Compound; Symmetry; Case; Method; Remark; Result
Ti2AlC; #194; W_Ti center; r2SCAN meta-GGA; not checked against measurements; solution energy (against bulk W and bulk Ti) 0.82 eV
gaseous BCpMe2; -; name: (cyclopentadienyl)dimethylborane; binary-encounter-Bethe (BEB) theory on Hartree-Fock orbitals with an ωB97M-V threshold; this method missed its lab check; peak total electron-impact ionization cross section 18.6 Å²
fluorite CaF2; -; F_i-Y_Ca associate, charge 0, atom: F with 3 Ca at 2.26 to 2.41 Å, 1 Y at 2.28 Å and 1 F at 2.41 Å, 2.3 Å from the defect; r2SCAN meta-GGA; -; "Bader charge of F (ground state) -0.83 e; change in the Bader charge of F (from the perfect crystal) 0.02 e"
As2Se3 glass; -; one CO2 molecule, at one cell's bottleneck, in a ring of 9 As and 8 Se atoms, centred 2.72 Å from the nearest atom of the undisturbed glass, closest contact O to As 2.80 Å; r²SCAN+rVV10; "a learned potential made the glass; a lower path may be missing"; "length of the hop over the barrier 7.1 Å; largest net move of an atom of the glass in the hop over the barrier 1.3 Å; barrier of that single hop from its shallower side (at coarser settings) 0.07 eV; barrier of that single hop from its deeper side (at coarser settings) 1.23 eV"
hydroxylated wurtzite ZnO(0001), with 5.6 bridging OH per nm²; -; "C atom (in C2H5; bonded to 3 H and C) of reacted ZnEt2 (split into C2H5Zn (on O) and C2H5 (on Zn)), coverage 0.92 per nm²"; r²SCAN+rVV10; "the slab has an unscreened polarization field; other products may be lower"; "shortest bond length C-H 1.09 Å; longest bond length C-H 1.10 Å; bond length C-C 1.53 Å; height above the adsorbate-free surface's top heavy atom 1.5 Å"
hydroxylated m-HfO2(-111) with 2.3 terminal and 2.3 bridging OH groups per nm²; -; "band of the Hf-O stretch of OH bonded to Hf (mixed with the torsion of OH bonded to Hf; one mode per cell) at the reacting site before the step O-H* + AlMe3 → O-AlMe2* + CH4, supercell cross-section 1.3 nm²"; DFT (PBEsol); -; mean length of the stretching bonds 2.049 Å
clean W(110) surface; -; "surface W atom (bonded to 10 W, and to 2 C of the adsorbate; level with the adsorbate-free surface's top heavy atom) beside the adsorbed product of the step W(CO)5* → W(CO)4* + CO* (earlier: W(CO)6 dissociates at its bond to CO), 0.88 nm⁻² coverage"; RPBE ΔSCF on r²SCAN+rVV10 geometries; "its lab check passed, but had no case like this; the product may have lower forms"; "core-level W 4f7/2 binding energy (from the Fermi level, calibrated to one measured line) 31.08 eV; core-level W 4f7/2 binding-energy shift (relative to the substrate's own line) -0.32 eV"
SiH2Cl2* dissociating to SiHCl2* + H* on Co/Si-terminated CoSi(100) at 2.6 acac/nm²; -; 1.56 nm² cell, acac: acetylacetonate; optB88-vdW//rev-vdW-DF2; the same calculation in rev-vdW-DF2 missed its lab check on clean surfaces' barriers; reverse activation barrier from the separately adsorbed products 1.07 eV